{"formula": "MoRu", "sg": "Pm-3m, cubic", "xc": "rSCAN", "remark": "doubtful", "total magnetic moment per atom [Bohr magnetons per atom]": 0.7}
{"formula": "NaFe3O2F6", "sg": "P2_1/c, monoclinic", "xc": "DFT-r2SCAN", "total magnetic moment per atom [Bohr magnetons per atom]": 0.0}
{"formula": "SrFe2P4O14", "sg": "P-1, triclinic", "case": "spins alternating (001) planes", "xc": "LDA+U", "total magnetic moment per atom [Bohr magnetons per atom]": 0.0}
{"formula": "HfNbV2O8", "sg": "C2/m, monoclinic", "case": "-1.2% biaxial strain in the (100) plane", "xc": "DFT-PBE", "total magnetic moment per atom [Bohr magnetons per atom]": 0.2}
{"formula": "MoReS2Se2", "sg": "P-6m2, hexagonal", "xc": "r2SCAN+rVV10", "total magnetic moment per atom [Bohr magnetons per atom]": 0.1}
{"formula": "AgCrWS4", "sg": "P2/m, monoclinic", "xc": "DFT-PBEsol", "total magnetic moment per atom [Bohr magnetons per atom]": 0.2}
{"formula": "CoNiCu2", "sg": "P4mm, tetragonal", "case": "-1.2% biaxial strain in the (001) plane", "xc": "DFT (LDA)", "total magnetic moment per atom [Bohr magnetons per atom]": 0.5}
{"formula": "Mn2Cu3", "sg": "I4/mmm, tetragonal", "case": "-1% uniaxial strain along [100]", "xc": "DFT-PBEsol", "total magnetic moment per atom [Bohr magnetons per atom]": 1.5}